First-principles data

Calculations on the (001) face of Rb₂Rh₄SiAs₃ (Amm2) with the study of adsorption in BEEF-vdW (on RPBE's structures) yield a spread of the adsorption energy of CH3 over BEEF-vdW's ensemble of 0.17 eV.